Compound, Symmetry, System, Functional, Result
InP, F-43m, "ordered alloy with C on 1 of 8 In sites, neutral In7CP8 cell of symmetry F-43m, in shear on (111) along [11-2], other stresses relaxed", r²SCAN, true shear stress at a shear strain of 1.4% 0.31 GPa; true shear stress at a shear strain of 3.5% 0.75 GPa; true shear stress at a shear strain of 7% 1.40 GPa; true shear stress at a shear strain of 10.5% 1.93 GPa; true shear stress at a shear strain of 14% 2.36 GPa; true shear stress at a shear strain of 17.5% 2.65 GPa
AlN, P6_3mc, "ordered alloy with yttrium at a site fraction x = 1/8 on the aluminum sublattice, WZ structure, P3m1 Al7YN8 cell, charge state q = 0, (10-10)[-12-10] shear loading, other σij = 0", GGA-PBEsol, true shear stress at a shear strain of 21% 11.1 GPa; true shear stress at a shear strain of 24.5% 11.5 GPa; true shear stress at a shear strain of 26.2% 11.4 GPa; true shear stress at a shear strain of 28% 10.8 GPa